Compound  Symmetry  Functional  Mass density [g/cm3]  Energy relative to competing phases [meV per atom]
Cs₂Ni₂Te₃O₉  R3m  r2SCAN+U  5.41  34